First-principles data

Q: What does TM give for Te substituting for P (site 2 of 2) in Ga4NP2As (Cm) (1 in 8)?
A: The theoretical gap between the highest occupied and lowest unoccupied levels is 0.000 eV.

Q: What does rev-vdW-DF2 give for a mercury substitutional on indium (Hg_In) in La3Rh2In3 (P31m) (1 out of 9)?
A: The electronic density of states near the Fermi level (within about 0.4 eV) is 0.715 states/eV per atom.

Task: estimate the BEEF-vdW result for a silicon substitutional on carbon (Si_C) (next to 6 Hf) in Hf2Ta4C5 (C2/m) (1 out of 15).
Answer: electronic density of states near the Fermi level (within about 0.4 eV) 0.339 states/eV per atom

Task: estimate the HISS result for the (100) surface of Hf4RhPd (Cmmm) (9.2 Å film).
Answer: electronic density of states near the Fermi level (within about 0.2 eV) 0.485 states/eV per atom

Q: What does DFT-HSE06 give for CdHgS2(100) surface (Pna21) (t_film = 7.2 Å)?
A: The CBM depth below vacuum is 4.28 eV.

Task: estimate the EAM (force field) result for Ti2Ag5 (I4/mmm).
Answer: volume 17.4 Å3/atom

Q: What does DFT-PBEsol give for a neutral platinum-site vacancy (V_Pt) (next to 10 Pt and 2 Sb) in Pt8Sb (I4/mmm) (Sb-rich limit, 27-atom supercell)?
A: The formation energy E_f is 0.27 eV.

Q: What does GW (G₀W₀@r2SCAN) give for Cu substituting for Ag in AgAlS2 (R-3m) (7.69% Cu)?
A: The theoretical width of the largest electronic gap close to EF is 3.045 eV and the theoretical gap between the highest occupied and lowest unoccupied levels is 3.045 eV.
Experiment gives undoped AgAlS2 (chalcopyrite, I-42d) a band gap of 3.13 eV.

Q: What does DFT-HSE06 give for TaCo2Ni(0001) surface (R-3m) (t_film = 6.2 Å)?
A: The magnetic moment is 0.53 Bohr magnetons per atom.

Q: What does r2SCAN+SOC give for the (100) surface of SrLa2S2F4 (I4/mmm) (4.0 Å film)?
A: The γ_surf is 0.58 J m⁻².

Task: estimate the DFT-r2SCAN result for a neutral mercury-site vacancy (V_Hg) (next to 4 Te) in HgZn2SeTe2 (P3m1) (36-site supercell).
Answer: average outward movement of the atoms coordinating the defect site -0.351 angstrom and maximum atomic displacement in the host lattice 0.393 angstrom

Task: estimate the PET-OMAD-S (machine-learned potential) result for Mg2AlNb6C3 (Cm).
Answer: polycrystalline transverse sound velocity 3.678 km s⁻¹ and Debye temperature ΘD from the average sound velocity 491.1 K